Calculated properties

Q: What does HSE06-D3(BJ)//r²SCAN+rVV10 give for the reaction Al* + 3 F* + 2 HI(g) → Al vacancy + AlFI2(g) + 2 HF(g) at a top Al atom (originally bonded to 3 F and 3 O) on fluorinated α-Al2O3(0001) with 10.2 F/nm² (reconstructed surface, 1.37 nm² cell) (remark: r2SCAN+rVV10 missed its lab check on which materials etch; the starting site has a lower form; the surface has many rebuilt forms, and lower ones may exist)?
A: The overall ΔE per removed atom is 4.94 eV.

Q: What does PBEsol + Landauer transport give for Cu at the (10-13)[1-210] symmetric tilt boundary in hexagonal close-packed Ru (on Ru sites, solute coverage 1.5 atoms/nm²) (remark: the same calculation in r2SCAN missed its lab check on pure metals' clean boundaries; may not be converged)?
A: The Δγ_GB (specific resistance change from the clean GB) is 0.058 fΩ m², the resistance–area product (RA) is 0.378 fΩ m², the electron reflection coefficient R (mean) is 39.9 % and the specific Landauer conductance (per unit area) is 1.053 ×10¹⁵ S/m².

Q: What does PBE0-D3(BJ)//ωB97X-D3(BJ) give for the gas-phase dissociative ionization e⁻ + SnMeCl3 → SnMeCl2⁺ + Cl + 2 e⁻ (remark: not checked against measurements)?
A: The E_th (thermochemical, 0 K) is 11.51 eV.

Q: What does r²SCAN ΔSCF give for a Ca_Ga center in GaN (charge -1, atom: Ga with 4 N at 1.88 to 1.96 Å, 3.2 Å from the defect) (remark: such values missed their lab check, which had only other elements)?
A: The ΔE_B(Ga 2p) relative to the perfect crystal is -0.51 eV, the initial-state Ga 2p binding-energy shift with respect to the pristine crystal is -0.49 eV and the final-state contribution to the Ga 2p core-level shift relative to the perfect crystal is -0.02 eV.

Q: What does ωB97X-D3(BJ) give for gaseous Se(CF3)Cl⁺ (doublet, cation of: chloro(trifluoromethyl)selenium)?
A: The ZPVE is 0.436 eV, the lowest harmonic frequency is 33 1/cm and the highest harmonic frequency ω_max is 1322 1/cm.

Task: estimate the B2GP-PLYP-D3(BJ)//ωB97X-D3(BJ) result for the gas-phase dissociative ionization e⁻ + Ta(NtBu)(NEt2)3 → Ta(NEt2)3⁺ + NtBu + 2 e⁻ (remark: not checked against measurements).
Answer: E_th (thermochemical, 0 K) 11.08 eV

Q: What does scalar-relativistic ωB97M-V give for an isolated S⁰–Fe⁰ atom pair (classical trajectories on the repulsive branch of the lowest potential curve found, at the stated c.m. energy) (remark: not checked against measurements)?
A: The diffusion cross-section Q⁽¹⁾ at E = 100 eV is 2.91 Å², the diffusion cross-section Q⁽¹⁾ at E = 300 eV is 1.78 Å², the diffusion cross-section Q⁽¹⁾ at E = 1000 eV is 0.902 Å² and the diffusion cross-section Q⁽¹⁾ at E = 3000 eV is 0.420 Å².

Task: estimate the ωB97M-V/SMD//B3LYP-D4 with 12 explicit outer waters result for the conversion of [Ag(H2O)4]⁺ plus C3H4N2 to [Ag(C3H4N2)(H2O)2]⁺ plus 2 H2O in aqueous medium (ligand, in any protonation state: imidazole) (remark: this method missed its lab check; the method's mean absolute error on like measurements is 1.8 log units).
Answer: log K for binding at 25 °C 1.7 and standard Gibbs free energy change for the reaction at 25 °C -9.5 kJ/mol

Task: estimate the ωB97X-D3(BJ) result for gaseous Ir(dmae)2⁻ (singlet, anion of: bis(2-dimethylaminoethoxo)iridium) (remark: more diffuse functions might bind the anion more; the ion is at best metastable).
Answer: net atomic charge of iridium in the Hirshfeld scheme -0.12 e and Hirshfeld charge on each 2-dimethylaminoethoxo ligand -0.44 e

Q: What does a collision-limit estimate on CCSD(T)//PBE0-D3(BJ) give for the gas-phase reaction Si(iPr)(NMe2)3 → Si(NMe2)3 + iPr (remark: not checked against measurements)?
A: The upper-limit estimate of log10(k_∞ / s⁻¹) at T = 200 °C is -17.8, the upper-limit estimate of log10(k_∞ / s⁻¹) at T = 300 °C is -11.0 and the upper-limit estimate of log10(k_∞ / s⁻¹) at T = 400 °C is -6.2.

Task: estimate the r²SCAN-D4/SMD//B3LYP-D4 with no outer waters result for the aqueous conversion of [Zr(O2)2(H2O)4] (distorted dodecahedral, singlet, ligand bound by 4 O) to [Zr(HO2)(O2)(OH)(H2O)3] (dodecahedral, singlet, ligand bound by 3 O and 1 OH, protonated at coordinated O) (balanced by liquid water; ligand, in any protonation state: peroxide) (remark: not checked against measurements).
Answer: standard Gibbs energy change at 25 °C 3.4 kJ/mol

Task: estimate the PBEsol on rescaled r²SCAN geometries result for an unsupported (110) film with a thickness of 2.23 nm, made of NiAl (No. 221) (11-monolayer film, J ∥ [1-10], 300 K) (remark: not checked against measurements).
Answer: ballistic conductance per unit width for a Fermi level shift of -0.2 eV 25.6 G₀/nm, ballistic conductance per unit width for a Fermi level shift of -0.1 eV 26.5 G₀/nm, ballistic conductance per unit width for a Fermi level shift of +0.1 eV 26.1 G₀/nm and ballistic conductance per unit width for a Fermi level shift of +0.2 eV 26.1 G₀/nm

Task: estimate the HISS result for a S_N center in beta-Si3N4 (N site with Si coordination number 3 and average bond distance 1.74 Å, supercell moment 1 μB for charge -2, 0 μB for charge -3, metastable atomic arrangement for charge -3) (remark: it has rearranged away from the named sites; one charge is never the lowest (negative U); such values missed their lab check).
Answer: emission bandwidth at 0 K for hole capture by a center of charge -3 0.57 eV

Q: What does r²SCAN-D4//ωB97X-D3(BJ) give for the gas-phase dissociative ionization e⁻ + Si(CH2Ph)(OMe)3 → Si(CH2Ph)(OMe)2⁺ + OCH3 + 2 e⁻ (remark: not checked against measurements)?
A: The E_th (thermochemical, 0 K) is 10.81 eV.

Q: What does r²SCAN+rVV10 give for Ti-doped polar orthorhombic HfO2 (Pca2₁) with Ti on 6.25% of cation sites ((001) thin film, in-plane biaxial strain -2%, one Hf30Ti2O64 quasirandom supercell, homogeneous ferroelectric switching along the Pbcm path in which O²⁻ penetrates the cation planes) (remark: this method missed its lab check; real films switch at far lower fields)?
A: The intrinsic coercive field for forward switching, from the steepest slope of the energy path is 19.1 MV/cm and the intrinsic coercive field from the maximum slope of the switching path, backward is 19.0 MV/cm.

Task: estimate the a collision-limit estimate on ωB97M(2)//PBE0-D3(BJ) result for the gas-phase reaction [Al(NHMe)3]2 → 2 Al(NHMe)3 (remark: not checked against measurements).
Answer: upper-limit estimate of log10(k_∞ / s⁻¹) at T = 200 °C -4.0, upper-limit estimate of log10(k_∞ / s⁻¹) at T = 300 °C 0.2 and upper-limit estimate of log10(k_∞ / s⁻¹) at T = 400 °C 3.2

Task: estimate the LDA + Kubo-Greenwood on PBEsol geometries result for nitrogen atoms inserted at random interstitial positions in Co (No. 194) (6.2 for every 100 sites of the host lattice, starting from ferromagnetic order, stationary atoms, mean over transport directions, conductivities of both spins summed) (remark: not checked against measurements; spin mixing could raise it; functionals differ widely on it).
Answer: ρ_res 43.0 μΩ·cm and residual resistivity per unit defect concentration 6.9 μΩ cm per % of sites

Task: estimate the HSE06 on r²SCAN geometries result for an O atom (bonded to 2 Ga and 1 Zn; 3.80 Å from the defect) at interstitial H (charge -1; as a hydroxyl; nearest metals Zn at 2.5 Å, In at 2.5 Å, In at 2.7 Å, Zn at 2.7 Å and Zn at 2.8 Å) in amorphous InGaZnO4 quenched at 270 K/ps (remark: such values missed their lab check; a learned potential made the glass; the structure isn't a minimum in HSE06; it may ionize in a larger cell; metals trap two of the electrons, and in HSE06 such forms are almost never as stable as charge +1; includes a lasting rearrangement of the glass; the sign means little, as η is near 1).
Answer: ¹⁷O quadrupole coupling constant (C_Q) -4.32 MHz

Q: What does optB88-vdW//rev-vdW-DF2 give for the reaction Co(acac)2(g) + 3 SiH2Cl2(g) → CoSi2(s) + CH3CHCHC(CH3)O(g) + CH3CCH(g) + SiCl2(g) + HCHO(g) + CO(g) + 4 HCl(g) + H2O(g) (acac: acetylacetonate) (remark: this method missed its lab check, putting depositions too far uphill)?
A: The electronic energy of reaction is 7.23 eV, the reaction Gibbs energy at 200 °C with all gaseous species at partial pressures of 1 bar is 2.56 eV, the reaction Gibbs energy at 300 °C with all gaseous species at partial pressures of 1 bar is 1.66 eV and the reaction Gibbs energy at 400 °C with all gaseous species at partial pressures of 1 bar is 0.75 eV.

Q: What does HSE06 give for a P_Be center in wurtzite BeO (No. 186) (remark: a charge may not be stable; the host's gap may be too narrow)?
A: The (0/+) charge transition level above the VBM is 5.69 eV, the (0/+) charge transition level below the CBM is 3.87 eV, the (-/0) charge transition level above the VBM is 5.82 eV and the (-/0) charge transition level below the CBM is 3.75 eV.

Q: What does transition-state theory on r²SCAN+rVV10 give for the reaction O-H* + MoO2Cl2 → O-MoO2Cl* + HCl at a full inhibitor layer of (dimethylamino)trimethylsilane (bound by SiMe3(NMe2) + H* → SiC3H9* + C2H7N; 2.8 per nm²) on amorphous SiO2 with 4.1 OH per 100 Å² of surface (1.45 nm² supercell, gas pressure 10 Pa) (remark: not checked against measurements; one patch of a glass that a learned potential made; the slab has a lower form; with estimated vibrations)?
A: The log10(net TOF / s⁻¹) at 250 °C, without competing reactions is -7.8, the log10(net TOF / s⁻¹) at 400 °C, without competing reactions is -6.3 and the log10(net TOF / s⁻¹) at 550 °C, without competing reactions is -5.3.

Q: What does CCSD(T)//ωB97X-D3(BJ) give for the gas-phase dissociative ionization e⁻ + InCl(AsH3) → In(AsH3)⁺ + Cl + 2 e⁻ (remark: not checked against measurements)?
A: The E_th (thermochemical, 0 K) is 9.70 eV.

Q: What does r²SCAN give for the F_i-C_Si associate in Si (charge state -1, Cs symmetry, close to C2v)?
A: The average C–Si bond length (2 bonds of the defect C, 64-site supercell, single k-point) is 1.980 angstrom, the shortest F–Si bond length at the defect (64-site supercell, single k-point) is 1.825 angstrom and the total spin magnetic moment is 0 μ_B.

Q: What does scalar-relativistic PBE0 give for an isolated V⁰–Mn⁰ atom pair (ΔE = E_pair − ΣE_atom, lowest electronic state identified) (remark: not checked against measurements)?
A: The two-body interaction energy at 0.5 Å separation is 1047.0 eV, the two-body interaction energy at 0.6 Å separation is 526.7 eV, the two-body interaction energy at 0.7 Å separation is 274.8 eV, the two-body interaction energy at 0.8 Å separation is 150.0 eV, the two-body interaction energy at 0.9 Å separation is 84.37 eV and the two-body interaction energy at 1 Å separation is 47.31 eV.